| formula | space group | method | density of states N(E) averaged over approximately E_F ± 0.2 eV [states/eV per atom] |
|---|---|---|---|
| ordered Hf₀.₅Ti₀.₅N | #187 | PW91 | 0.283 |